r²SCAN+rVV10 predicts that RbSnH3 (space group R3m) has a density of 3.39 g/cc and a cohesive energy (E_coh) of 2.34 eV/atom.
DFT (r2SCAN) predicts that WVSr2O6 (space group P4/mmm) has a density of 6.90 g/cc, a signed distance to the hull of all other phases (positive above) of 43 meV atom⁻¹, a cohesive energy (E_coh) of 6.21 eV/atom and a DOS(E_F) of 0.21 per eV per atom.
r²SCAN+rVV10 gives B4O3N2 (space group Fmm2) a density of 2.29 g/cc, a signed distance to the hull of all other phases (positive above) of 98 meV atom⁻¹ and a cohesive energy (E_coh) of 6.78 eV/atom.
DFT (r2SCAN) gives RbBaTiNbO6 (space group Imm2) a density of 5.70 g/cc and a cohesive energy (E_coh) of 6.14 eV/atom.
DFT (r2SCAN) gives ZrNiBi (space group F-43m) a density of 9.81 g/cc, a signed distance to the hull of all other phases (positive above) of 88 meV atom⁻¹, a cohesive energy (E_coh) of 4.58 eV/atom and a DOS(E_F) of 0.65 per eV per atom.
r²SCAN+U gives Ni9MgGe2AsO16 (space group R-3m) a density of 5.90 g/cc, a signed distance to the hull of all other phases (positive above) of 59 meV atom⁻¹ and a DOS(E_F) of 0.31 per eV per atom.
DFT (r2SCAN) predicts that InCd2Ag3 (space group P2/c) has a density of 9.59 g/cc, a signed distance to the hull of all other phases (positive above) of 6 meV atom⁻¹, a cohesive energy (E_coh) of 2.25 eV/atom and a DOS(E_F) of 0.26 per eV per atom.
r²SCAN+rVV10 predicts that TaAgCs2Te4 (space group C2) has a density of 5.47 g/cc, a signed distance to the hull of all other phases (positive above) of -11 meV atom⁻¹ and a cohesive energy (E_coh) of 3.65 eV/atom.
rev-vdW-DF2 predicts that WSi2 (space group P63/mmc) has a density of 8.47 g/cc, a signed distance to the hull of all other phases (positive above) of 378 meV atom⁻¹ and a DOS(E_F) of 0.16 per eV per atom. In experiments on WSi2 (MoSi2 type (C11b), I4/mmm), the density is 9.75 g/cm³ (X-ray density).
DFT (r2SCAN) gives YSiHBrF3 (space group P2/m) a density of 2.99 g/cc, a signed distance to the hull of all other phases (positive above) of 87 meV atom⁻¹ and a cohesive energy (E_coh) of 4.81 eV/atom.
DFT (r2SCAN) gives TaSbO5 (space group Cc) a density of 7.71 g/cc, a signed distance to the hull of all other phases (positive above) of -17 meV atom⁻¹ and a cohesive energy (E_coh) of 5.76 eV/atom.
r²SCAN+rVV10 predicts that In4Mg2Se3S5 (space group Cm) has a density of 4.57 g/cc, a signed distance to the hull of all other phases (positive above) of 20 meV atom⁻¹ and a cohesive energy (E_coh) of 3.68 eV/atom.
r²SCAN+rVV10 gives α-Hg2MoO4 (space group C2/c) a density of 8.34 g/cc, a signed distance to the hull of all other phases (positive above) of -18 meV atom⁻¹ and a cohesive energy (E_coh) of 4.10 eV/atom.
DFT (r2SCAN) gives W2B (space group I4/m) (spin-paired calculation) a density of 17.08 g/cc, a cohesive energy (E_coh) of 7.64 eV/atom and a DOS(E_F) of 0.524 per eV per atom. When W2B (tetragonal, I4/mcm) is measured, the density is 17.09 g/cm³ (theoretical (X-ray) density).
r²SCAN+rVV10 gives Ga2Te5 (space group I4/m) a density of 5.87 g/cc, a signed distance to the hull of all other phases (positive above) of -15 meV atom⁻¹ and a cohesive energy (E_coh) of 2.94 eV/atom. When it is measured, the density is 5.85 g/cm³ (tetragonal, single crystal, directly measured density).
DFT (r2SCAN) predicts that NiBaF6 (space group R-3m) has a density of 4.78 g/cc, a signed distance to the hull of all other phases (positive above) of -142 meV atom⁻¹ and a cohesive energy (E_coh) of 4.27 eV/atom.
DFT (r2SCAN) gives Ta3Zn2Al10 (space group C2/m) a density of 6.60 g/cc, a signed distance to the hull of all other phases (positive above) of 152 meV atom⁻¹, a cohesive energy (E_coh) of 4.32 eV/atom and a DOS(E_F) of 0.33 per eV per atom.
DFT (r2SCAN) gives Heusler ScPd2Al (space group Fm-3m) a density of 7.41 g/cc, a signed distance to the hull of all other phases (positive above) of -34 meV atom⁻¹, a cohesive energy (E_coh) of 4.92 eV/atom and a DOS(E_F) of 0.46 per eV per atom.
r²SCAN+U gives TiMnO4 (space group Cmmm) a density of 4.68 g/cc and a signed distance to the hull of all other phases (positive above) of 13 meV atom⁻¹.
r²SCAN+U gives FeTa2O6 (space group P42/mnm) a density of 8.15 g/cc and a signed distance to the hull of all other phases (positive above) of -47 meV atom⁻¹. In the lab, it shows a density of 7.9 g/cm³ (tapiolite).
rev-vdW-DF2 gives ZrMo4O14 (space group P-1) a density of 4.08 g/cc.
DFT (r2SCAN) predicts that Fe2Ga3N5 (space group C2) has a density of 5.71 g/cc and a cohesive energy (E_coh) of 4.57 eV/atom.
r²SCAN+rVV10 predicts that AlTlZnSiAs4 (space group I-4) has a density of 5.51 g/cc, a signed distance to the hull of all other phases (positive above) of 49 meV atom⁻¹ and a cohesive energy (E_coh) of 3.35 eV/atom.
DFT (r2SCAN) gives Li5Zn2Ni3In5O15 (space group C2) a density of 6.26 g/cc and a signed distance to the hull of all other phases (positive above) of 32 meV atom⁻¹.